Computed values

Hf2TiAl (I4/mmm) by r2SCAN → shear elastic modulus 64 GPa, Young's modulus E 161 GPa
La5ON4 (#87) by r2SCAN+rVV10 → bulk modulus K 136 GPa
MoTa3S8 (#28) by r2SCAN+rVV10 → formation energy -1.11 eV per atom
VTe4 (P4/mcc) by r2SCAN+rVV10 → mean atomic volume 29.5 Å^3/atom
Ti4Au2N3 (#164), (0001)-oriented surface by r2SCAN → adsorption energy of intact H2O (r²SCAN) -0.26 eV
Ba2AlNbO6 (P63mc) by r2SCAN → shear elastic modulus 80 GPa, Young's modulus E 198 GPa
AlRuMg2 (#99) by r2SCAN → mean atomic volume 17.1 Å^3/atom
Ni3In2Sb (P-3m1) by r2SCAN → net magnetic moment μ 0.00 Bohr magnetons per atom